First-principles data

BaGa2SiS6 (P1, no. 1), temperature: 50
functional: Boltzmann equation in the hybrid HSE06
average lattice thermal conductivity at 50 K from the Boltzmann transport equation (HSE06): 4.99 W/m-K
smallest principal value of the HSE06 BTE lattice thermal conductivity tensor at 50 K: 4.50 W/m-K
lattice thermal conductivity anisotropy ratio κ_max/κ_min at 50 K (BTE, HSE06): 1.23
HSE06-BTE average phonon linewidth normalized by frequency at 50 K: 0.50 %
coherence fraction κC/κL at 50 K (HSE06, BTE): 0.00 %